First-principles data

| Crystal | Space group | Functional | Result |
|---|---|---|---|
| U₃AcCs₄Se₈ | R-3m, #166 | r²SCAN+rVV10 | average Bader charge of Cs 0.77 e; average Bader charge of Ac 1.98 e; average Bader charge of U 1.85 e; average Bader charge of Se -1.32 e |
| Sr2Ag3Al5 | Ibam | r²SCAN | average Bader charge of Sr 1.37 e; average Bader charge of Ag -1.61 e; average Bader charge of Al 0.42 e |
| Ga₂V₆C | I4/mmm, #139 | r²SCAN | average Bader charge of V 0.63 e; average Bader charge of Ga -0.90 e; average Bader charge of C -1.97 e |
| AlCa₂Ge | Amm2, #38 | r²SCAN | average Bader charge of Ca 1.35 e; average Bader charge of Al -0.36 e; average Bader charge of Ge -2.34 e |